Simulation summary

| formula | case | functional | remark | result |
|---|---|---|---|---|
| the aqueous cleavage of the Si-O bond of Si(OH)3-OSiH3 (a cluster model of SiO2) by acid hydrolysis with H3O⁺ | 1 further explicit water, etchant at 1 mol/L, associative path | ωB97M-V/SMD//B3LYP-D4 | this method missed its lab check; with so few waters the separated reactants lie too high, so the etchant seems too reactive | reactant complex (RC) electronic energy relative to infinitely separated reactants -32.5 kJ mol⁻¹; E_elec rel. to isolated reactants (TS1, Si-O formation/H transfer) 16.6 kJ mol⁻¹; relative electronic energy of the adduct intermediate (separated reactants set to zero) 12.0 kJ mol⁻¹; electronic energy of TS2 (Si-O bond cleavage and H transfer) relative to the separated reactants 22.7 kJ mol⁻¹; electronic energy ΔE of the product complex referenced to the free reactants -10.1 kJ mol⁻¹ |
| aqueous-phase scission of the silicon–germanium bond in Si(GeH3)2(OH)-GeH3 (a molecular model for SiGe) by the F⁻ ion | 3 additional explicit H₂O, etchant at 1 mol L⁻¹, associative reaction path | ωB97M-V/SMD//B3LYP-D4 | this method missed its lab check | reactant complex (RC) electronic energy relative to infinitely separated reactants -49.8 kJ mol⁻¹; TS1 electronic energy relative to the free reactants (Si-F bond forms) -29.6 kJ mol⁻¹; ΔE_el (separated reactants → INT1 adduct) -40.9 kJ mol⁻¹; electronic energy of IM2 (bond cleaved, new group attached to the centre) with respect to the isolated reactants -35.8 kJ mol⁻¹; ΔE(TS3, H transfer) relative to isolated reactants -10.9 kJ mol⁻¹; electronic energy ΔE of the product complex referenced to the free reactants -103.7 kJ mol⁻¹ |